Benchmark for chalcopyrite ZnSiP2 (I-42d)

Lattice constant a
- calculated, PBE0: 5.399 Å
- calculated, MS2: 5.367 Å
- calculated, r2SCAN: 5.374 Å
- calculated, BLYP: 5.503 Å
- calculated, PBE+D3: 5.353 Å
- calculated, revTPSS: 5.381 Å
- calculated, PBEsol: 5.356 Å
- calculated, HSE06: 5.403 Å
- calculated, LDA: 5.305 Å
- calculated, PBE: 5.419 Å
- calculated, BEEF-vdW: 5.433 Å
- calculated, vdW-DF-cx: 5.37 Å
- calculated, r2SCAN+D3: 5.351 Å
- calculated, vdW-DF3-opt2: 5.386 Å
- experiment: 5.4 Å (chalcopyrite, 298 K)
- experiment: 5.398 Å (chalcopyrite, X-ray diffraction)
- experiment: 5.407 Å (tetragonal)

Density
- calculated, PBE: 3.337 g/cm³
- calculated, r2SCAN: 3.41 g/cm³
- calculated, HSE06+D3: 3.5 g/cm³
- calculated, PBEsol: 3.443 g/cm³
- calculated, LDA: 3.532 g/cm³
- calculated, HSEsol: 3.46 g/cm³
- calculated, r2SCAN+rVV10: 3.44 g/cm³
- calculated, HSE06: 3.38 g/cm³
- calculated, r2SCANh: 3.41 g/cm³
- calculated, LAK: 3.32 g/cm³
- calculated, rev-vdW-DF2: 3.38 g/cm³
- experiment: 3.393 g/cm³ (chalcopyrite, single crystal, 298 K, X-ray density)
- experiment: 3.39 g/cm³ (X-ray)

Thermal expansion at 300 K
- calculated, r2SCAN: 5.4 10⁻⁶/K
- calculated, r2SCAN, quasi-harmonic to first order: 5.3 10⁻⁶/K
- calculated, a learned potential, quasi-harmonic to first order, on a structure that the potential relaxed and DFT didn't: 4.6 10⁻⁶/K
- experiment: 4.4 10⁻⁶/K (chalcopyrite, polycrystal, 298 K)

Electron mobility at 300 K
- calculated, PBEsol on HSE06 bands + SOC: 602.3 cm²/(V s)
- experiment: 100 cm²/(V s) (n-type, 1e17-1e18 cm-3)